Computed values

brookite titania (space group Pbca) by RPBE//rev-vdW-DF2 (remark: not checked against measurements) => heat of formation at 298 K from solid titanium and O2 gas at 1 bar, with harmonic phonons -2.833 eV/atom
ZrI3 (space group P63/mcm) by RPBE//rev-vdW-DF2 (remark: not checked against measurements; has imaginary modes) => heat of formation at 298 K from solid zirconium and I2 gas at 1 bar, with harmonic phonons -0.950 eV/atom
3C-silicon carbide (space group F-43m) by optB88-vdW//rev-vdW-DF2 (remark: not checked against measurements) => formation enthalpy at 298 K including harmonic vibrational contributions -0.261 eV/atom
δ-Ni2Al3 by r²SCAN+rVV10//rev-vdW-DF2 => formation enthalpy at 298 K including harmonic vibrational contributions -0.626 eV/atom
iridium trifluoride (IrF3) (space group R-3c) by RPBE//rev-vdW-DF2 (remark: not checked against measurements) => heat of formation at 298 K from solid iridium and F2 gas at 1 bar, with harmonic phonons -1.130 eV/atom
iridium tetrafluoride (IrF4) (space group Fdd2) by RPBE//rev-vdW-DF2 (remark: not checked against measurements; open d shells are described poorly without a U) => heat of formation at 298 K from solid iridium and F2 gas at 1 bar, with harmonic phonons -1.254 eV/atom
tetragonal tungsten monoboride by optB88-vdW//rev-vdW-DF2 (remark: not checked against measurements) => formation enthalpy at 298 K including harmonic vibrational contributions -0.317 eV/atom
α-V2O5 (space group Pmmn) by rev-vdW-DF2 (remark: not checked against measurements; has imaginary modes) => heat of formation at 298 K from solid vanadium and O2 gas at 1 bar, with harmonic phonons -2.376 eV/atom